Calculated properties

## HgCd3S2Te2(11-20) surface [P3m1, No. 156], film thickness 6.5 Å
HSE06 results
conduction band minimum below the vacuum level: 3.67 eV

## ordered CdS0.5Se0.5(11-20) surface [P3m1, No. 156], film thickness 6.3 Å
PBEsol results
conduction band minimum below the vacuum level: 4.08 eV

## Tl2Ag2USe4(010) surface [C2/m, No. 12], film thickness 4.2 Å
HSE06 results
conduction band minimum below the vacuum level: 3.73 eV

## AlCdCuTe3(010) surface [Cm, No. 8], film thickness 8.7 Å
HSE06 results
conduction band minimum below the vacuum level: 3.40 eV

## SbTeCl, 2D sheet
LAK results
remark: doubtful
conduction band minimum below the vacuum level: 3.66 eV

## AuSr2N(11-20) surface [R-3m, No. 166], film thickness 7.6 Å
vdW-DF2 results
conduction band minimum below the vacuum level: 2.91 eV

## LiInSe2 [R-3m], (11-20) surface, 11.7 Å film
rev-vdW-DF2 results
conduction band minimum below the vacuum level: 4.38 eV

## Bi2S2Se(010) surface [Immm, No. 71], film thickness 13.8 Å
LDA results
conduction band minimum below the vacuum level: 4.71 eV

## Rb2PdCl3I [Amm2], (110) surface, 8.2 Å film
r2SCAN+rVV10 results
conduction band minimum below the vacuum level: 3.90 eV

## Ga4InAs2Sb3(11-20) surface [R3m, No. 160], film thickness 6.4 Å
HSE06 results
conduction band minimum below the vacuum level: 4.42 eV

## ZrCu2S3, neutral S vacancy (next to 2 Cu and 2 Zr) in a sheet, 36-atom supercell
HSE06 results
remark: doubtful
conduction band minimum below the vacuum level: 4.44 eV

## Zn2MgSSe2(010) surface [Imm2, No. 44], film thickness 10.0 Å
r2SCAN results
conduction band minimum below the vacuum level: 3.52 eV

## PdSeO3 [C2/m, No. 12], 2D sheet, layer count 1
HISS results
conduction band minimum below the vacuum level: 3.73 eV

## Bi2RuNaO6(001) surface [P21/c, No. 14], film thickness 8.0 Å
HISS results
remark: not the ground state; doubtful: this k-mesh is coarse for a metal
conduction band minimum below the vacuum level: 3.21 eV

## Ga2In3AsSb4(100) surface [Imm2, No. 44], film thickness 8.9 Å
r2SCAN+D4 results
conduction band minimum below the vacuum level: 3.98 eV

## LaCsTe2(11-20) surface [R3m, No. 160], film thickness 11.7 Å
PBEsol+D3(BJ) results
conduction band minimum below the vacuum level: 2.46 eV

## LiCl(110) surface [P42/mnm, No. 136], film thickness 11.6 Å
HSE06 results
conduction band minimum below the vacuum level: 1.76 eV

## Al4NP3 [R3m], (11-20) surface, 9.2 Å film
optB88-vdW results
conduction band minimum below the vacuum level: 4.41 eV

## SnHf4Se9Te [Cm, No. 8], 2D sheet, layer count 1
HSE06+D3 results
conduction band minimum below the vacuum level: 5.15 eV

## ordered SnS0.2Se0.8(110) surface [I4/mmm, No. 139], film thickness 11.8 Å
PBEsol results
conduction band minimum below the vacuum level: 3.74 eV

## HgCd3MgTe5(010) surface [Cm, No. 8], film thickness 4.6 Å
r2SCAN results
conduction band minimum below the vacuum level: 3.33 eV

## rhombohedral CrCl3, 2D sheet, 2-layer
LDA results
conduction band minimum below the vacuum level: 5.16 eV

## Bi2Sb4STe8 [Cm, No. 8], 2D sheet, 2-layer
SCAN+rVV10 results
conduction band minimum below the vacuum level: 4.56 eV

## NiInO3(11-20) surface [R3c, No. 161], film thickness 10.4 Å
HSE06 results
conduction band minimum below the vacuum level: 6.33 eV

## MgLa2ZrO6 [P21/c], (010) surface, 5.8 Å film
HSE06 results
conduction band minimum below the vacuum level: 1.60 eV

## Al2In3AsSb4(100) surface [C2, No. 5], film thickness 5.0 Å
HSE06 results
conduction band minimum below the vacuum level: 3.66 eV

## MgGeO3 [P21/m, No. 11], 2D sheet, 2-layer
LDA results
conduction band minimum below the vacuum level: 4.74 eV

## Ca2NF(001) surface [Fd-3m, No. 227], film thickness 12.3 Å
LDA results
conduction band minimum below the vacuum level: 1.89 eV

## TiHf3S3Se5, 2D sheet
PBEsol results
conduction band minimum below the vacuum level: 5.38 eV

## Al3PAs2(100) surface [C2, No. 5], film thickness 17.8 Å
r2SCAN results
conduction band minimum below the vacuum level: 4.34 eV

## ordered GaAs0.8Sb0.2(100) surface [I-4, No. 82], film thickness 9.1 Å
PBEsol results
conduction band minimum below the vacuum level: 3.92 eV

## Y2OBr2, 2D sheet
r2SCAN results
conduction band minimum below the vacuum level: 4.15 eV